Calculated properties

Q: What does GLLB-SC give for antifluorite Na2S?
A: The computed band gap is 5.6 eV.